DFT results

Task: estimate the LDA+U+SOC result for CeIr (space group P63/mmc).
Answer: density of electronic states g(E) within roughly 0.2 eV on either side of the Fermi level 2.372 states/eV per atom

Task: estimate the r2SCAN meta-GGA result for Re3Ga (space group Fm-3m).
Answer: formation enthalpy 0.20 eV atom⁻¹

Q: What does PBEsol+DMFT give for RbRuO3 (space group R-3m)?
A: The highest long-lived on-site d-electron moment in the paramagnetic (PM) phase is 0.261 μ_B, the largest instantaneous d-shell moment m_inst is 1.617 μ_B and the mass enhancement factor is 1.251.

Q: What does PET-MAD-S 1.6 (machine-learned potential) give for CsAuF6 (cesium hexafluoroaurate) (space group R-3m) (biaxial ε_∥ = +0.5%, (0001) plane)?
A: The E_strained − E_unstrained is 0.103 meV per atom and the average of the two in-plane principal stresses (tension taken as positive) is 0.179 GPa.

Q: What does r2SCAN meta-GGA give for TaHfSi (space group Fmmm) (on the lattice of TaNbSi)?
A: The avg. NN distance r_NN is 2.612 Å and the average Hf-site bond length (15 nearest neighbors) is 3.024 Å.

Q: What does SevenNet-l3i5 (machine-learned potential) give for SrAu2AgAl2 (space group P-3m1)?
A: The elastic constant C44 is 17.49 GPa, the Poisson's ratio (Hill) is 0.365, the polycrystalline longitudinal elastic wave velocity v_l is 3.223 km/s, the transverse elastic wave velocity in the polycrystal is 1.485 km/s and the θ_D from elastic constants is 178.9 K.

Q: What does r2SCAN meta-GGA give for Cs6AgAuO2 (space group P-6m2) (remark: without LO-TO splitting)?
A: The highest-frequency Γ mode without LO–TO splitting is 318 cm^-1.

Task: estimate the HSE06 hybrid DFT result for Sc4LiMg (space group P-1).
Answer: calculated energy gap 0.00 eV